Computed values

rVV10 run on tetragonal ordered Cd2Se0.5S0.5Po (I-4) finished: energy of mixing from Cd2SPo and Cd2SePo in the I-42d structure = 0.525 meV/atom